Simulation summary

amorphous InGaZnO4 generated with a cooling rate of 3 K/ps, O atom (bonded to 1 In, 1 Ga and 1 Zn; to 2 In and 1 Ga without the defect; 3.49 Å from the defect) at interstitial H (charge +1; as a hydroxyl; nearest metals Zn at 2.5 Å, In at 2.6 Å, Ga at 2.9 Å, Zn at 2.9 Å and Zn at 3.1 Å) / r2SCAN (remark: not checked against measurements; a learned potential made the glass; includes a lasting rearrangement of the glass; without the cell's charged background, about 0.2 eV higher per unit of positive charge; with the core hole its sign may differ) / initial-state O 1s core-level binding energy shift relative to the O average in the defect-free film -0.33 eV / initial-state O 1s core-level shift (CLS) from the same atom's binding energy in the pristine structure -0.21 eV
amorphous In-Ga-Zn oxide (In:Ga:Zn = 10:1:1), O atom (bonded to 3 In and 1 Zn; 3.55 Å from the defect) at an O vacancy holding two H (charge +2; as one H on metal and a hydroxyl; the missing O was bonded to 2 In, 1 Ga and 1 Zn; nearest metals In at 2.1 Å, Zn at 2.2 Å, In at 2.2 Å, Ga at 2.4 Å and Ga at 3.7 Å) / r2SCAN (remark: not checked against measurements; a learned potential made the glass; without the cell's charged background, about 0.2 eV higher per unit of positive charge; with the core hole its sign may differ) / initial-state O 1s core-level binding energy shift relative to the O average in the defect-free film 0.35 eV / initial-state O 1s core-level shift (CLS) from the same atom's binding energy in the pristine structure 0.12 eV
amorphous In-Ga-Zn oxide (In:Ga:Zn = 2:1:2), O atom (bonded to 2 In, 1 Ga and 1 Zn; 3.87 Å from the defect) at an O vacancy holding one H (charge +1; as H on metal; the missing O was bonded to 3 In and 1 Ga; nearest metals Ga at 1.9 Å, In at 2.2 Å, In at 2.4 Å, In at 2.5 Å and Ga at 3.4 Å) / r2SCAN (remark: not checked against measurements; a learned potential made the glass; without the cell's charged background, about 0.2 eV higher per unit of positive charge; with the core hole its sign may differ) / initial-state O 1s core-level binding energy shift relative to the O average in the defect-free film 0.60 eV / initial-state O 1s core-level shift (CLS) from the same atom's binding energy in the pristine structure 0.14 eV
amorphous In-Ga-O with In:Ga = 3:1, O atom (bonded to 4 In; 2.58 Å from the defect) at an O vacancy holding one H (charge -1; as H on metal; the missing O was bonded to 2 In and 1 Ga; nearest metals In at 2.0 Å, In at 2.0 Å, In at 3.4 Å, In at 3.4 Å and In at 3.5 Å) / r2SCAN (remark: not checked against measurements; a learned potential made the glass; metals trap two of the electrons, and in HSE06 such forms are almost never as stable as charge +1; without the cell's charged background, about 0.2 eV higher per unit of positive charge; with the core hole its sign may differ) / initial-state O 1s core-level binding energy shift relative to the O average in the defect-free film 0.04 eV / initial-state O 1s core-level shift (CLS) from the same atom's binding energy in the pristine structure -0.19 eV
In-Ga-Zn oxide (amorphous, 2:1:1 metal atomic ratio), O atom (bonded to 2 In and 2 Zn; 3.34 Å from the defect) at interstitial H (charge -1; as a hydroxyl; nearest metals In at 2.5 Å, In at 2.7 Å, Zn at 2.8 Å, Zn at 2.8 Å and In at 2.9 Å) / r2SCAN (remark: not checked against measurements; a learned potential made the glass; the structure isn't a minimum in HSE06; metals trap two of the electrons, and in HSE06 such forms are almost never as stable as charge +1; includes a lasting rearrangement of the glass; without the cell's charged background, about 0.2 eV higher per unit of positive charge; with the core hole its sign may differ) / initial-state O 1s core-level binding energy shift relative to the O average in the defect-free film -0.18 eV / initial-state O 1s core-level shift (CLS) from the same atom's binding energy in the pristine structure 0.04 eV
In-Ga-Zn oxide (amorphous, 2:1:3 metal atomic ratio), O atom (neighbours Ga at 1.81 Å (which has 3 O), Ga at 1.88 Å (5 O), In at 2.12 Å (5 O); 2.1 Å from the defect) at an O vacancy holding one H (charge -1; as H on metal; the missing O was bonded to 1 In, 2 Ga and 1 Zn; nearest metals Ga at 1.3 Å, In at 1.7 Å, Zn at 2.7 Å, Ga at 3.1 Å and Zn at 3.3 Å) / r2SCAN (remark: not checked against measurements; a learned potential made the glass; metals trap two of the electrons, and in HSE06 such forms are almost never as stable as charge +1; without the cell's charged background, about 0.2 eV higher per unit of positive charge; with the core hole its sign may differ) / initial-state O 1s core-level binding energy shift relative to the O average in the defect-free film -0.31 eV / initial-state O 1s core-level shift (CLS) from the same atom's binding energy in the pristine structure -0.59 eV
amorphous In-Zn-O with In:Zn = 2:1, O atom (bonded to 3 In and 1 Zn; 3.95 Å from the defect) at interstitial H (charge +1; as a hydroxyl; nearest metals In at 2.6 Å, In at 2.6 Å, Zn at 2.7 Å, Zn at 2.8 Å and Zn at 3.0 Å) / r2SCAN (remark: not checked against measurements; a learned potential made the glass; includes a lasting rearrangement of the glass; without the cell's charged background, about 0.2 eV higher per unit of positive charge; with the core hole its sign may differ) / initial-state O 1s core-level binding energy shift relative to the O average in the defect-free film 0.17 eV / initial-state O 1s core-level shift (CLS) from the same atom's binding energy in the pristine structure -0.05 eV